{"formula": "stannite Ag2CdSnSe4", "case": "Te-for-Se substitution, 1-in-20 replacement", "xc": "mBEEF", "theoretical widest gap near the Fermi level [eV]": 0.237, "theoretical gap between filled and empty levels [eV]": 0.237}
{"formula": "hexagonal MoNi3", "sg": "P63/mmc", "xc": "GGA-PBEsol", "elastic constant C33 [GPa]": 454.8, "elastic constant C44 [GPa]": 82.98, "Poisson's ratio (Hill average)": 0.323, "longitudinal speed of sound in a polycrystal [km/s]": 6.306, "transverse speed of sound in a polycrystal [km/s]": 3.224, "elastic Debye temperature [K]": 476.8}
{"formula": "CaIr2O6", "sg": "P-31m", "xc": "r²SCAN", "density of states within about 0.2 eV of the Fermi level [states/eV per atom]": 0.523, "spin polarisation near the Fermi level [%]": -82.39, "largest spin moment on one atom [μB]": 0.918}
{"formula": "hexagonal Ti2AlN", "sg": "P63/mmc", "case": "Pb-for-Ti substitution, 1-in-16 replacement", "xc": "N12", "density of states within about 0.4 eV of the Fermi level [states/eV per atom]": 0.465}
{"formula": "Mo3WSe6S2", "sg": "Cm", "xc": "HSE06+D3(BJ)", "theoretical band gap [eV]": 1.33}
{"formula": "orthorhombic MnFe2Ge3", "sg": "Cmmm", "case": "In-for-Ge substitution (site 2 of 2), 1-in-18 replacement", "xc": "LDA", "remark": "doubtful: it includes the strain energy of another functional's geometry", "substitution energy [eV]": 0.74}
{"formula": "tetragonal Sc3Co2Pd", "sg": "P4/mmm", "case": "(110) facet, 6.7 Å slab", "xc": "r²SCAN", "work function [eV]": 3.99}
{"formula": "AgS2", "sg": "Cc", "case": "neutral S vacancy (site 4 of 4), 36-atom cell, S-rich", "xc": "HSE06", "remark": "doubtful: it includes the strain energy of another functional's geometry", "defect formation energy [eV]": 0.34}
{"formula": "cubic TiNb2Mo", "sg": "F-43m", "xc": "GGA-PBEsol", "bulk modulus [GPa]": 185}
{"formula": "monoclinic InAl3B4As8", "sg": "Cm", "case": "neutral Al-on-As antisite defect (site 1 of 8), simulation box of 48 atoms", "xc": "MGGAC", "density of states within about 0.4 eV of the Fermi level [states/eV per atom]": 0.067}
{"formula": "BaPd6Ge4", "sg": "P-6m2", "xc": "optB88-vdW", "density of states within about 0.4 eV of the Fermi level [states/eV per atom]": 0.445}
{"formula": "orthorhombic CrMn2C", "sg": "Cmcm", "case": "(110) facet, 10.1 Å slab", "xc": "GGA-PBEsol", "remark": "doubtful", "net moment [μB/atom]": 0.37}